Simulation summary

We ran r2SCAN+rVV10 on the band of the O-H stretch of weakly hydrogen-bonded OH bonded to Hf and Si (one mode per cell) at the reacting site before the step (O)2HfCl2* + H2O → (O)2HfCl(OH)* + HCl (earlier: HfCl4 binds at O-H and loses Cl as HCl, then the grafted group loses Cl as HCl to another O-H) on amorphous SiO2 with 4.1 OH per nm² (1.5 nm² cell) (remark: not checked against measurements; one small patch, and a learned potential made the glass) and found that its surface-normal component of the infrared intensity per cell is 29 km/mol.